WMoTe$_4$, 2D sheet
functional: PBE
E$_{form}$: -0.19 eV/atom

AuBiBr4 [Cmmm]
functional: LDA
remark: doubtful
m$_h$* (harmonic average over directions): 0.971 m_0

Fe3SnSi [R3m], +2% biaxial strain in the (0001) plane
functional: PBE
DOS within ~0.2 eV of E$_F$: 0.631 states/eV per atom
degree of spin polarisation around E$_F$: -2.76 %
largest local magnetic moment (spin contribution): 2.051 μB
E$_{strained}$ − E$_{unstrained}$: 9.769 meV/atom
average in-plane normal stress (+ tensile, − compressive): 5.430 GPa

CdMnTe2 [Pmmm]
functional: PBEsol
magnetization M: 0.00 Bohr magnetons per atom

Li$_8$TaO$_6$ [R$\bar{3}$]
functional: LDA
volume: 8.3 Å3/atom

Ti$_3$VO$_6$ [Pm], +1% uniaxial strain parallel to [010]
functional: PBEsol
lattice parameter along the a axis: 4.854 Å
b lattice parameter: 2.932 Å
length of lattice vector c: 7.604 Å
density: 4.605 g cm⁻³
mean nearest-neighbor separation: 1.973 Å
shortest center-to-vertex distance in the O coordination polyhedron: 1.919 Å

HfZr$_3$O$_8$ [Cmmm]
functional: r2SCAN
m$_h$* (harmonic average over directions): 1.941 m_0

Ru$_{11}$Ni [P$\bar{6}$m2]
functional: PET-OMat-S (machine-learned potential)
c$_{44}$: 138.7 GPa

InGa$_2$ScN$_4$ [P$\bar{4}$2m], -2% uniaxial strain parallel to [100]
functional: PBEsol
E$_{strained}$ − E$_{unstrained}$: 1.552 meV/atom
axial stress under uniaxial loading (tensile positive): -1.781 GPa

rocksalt VO [Fm$\bar{3}$m], in the unit cell of VN
functional: r2SCAN
magnetization M: 1.22 Bohr magnetons per atom

LaYAl$_2$O$_6$ [I$\bar{4}$2m], +1.6% uniaxial strain parallel to [100]
functional: PET-OMat-S (machine-learned potential)
volume: 10.8 Å3/atom

TaFeSb [F$\bar{4}$3m], in the unit cell of VFeSb
functional: PBEsol
remark: without LO-TO splitting
highest phonon wavenumber at q = 0 (without LO–TO splitting): 326 cm⁻¹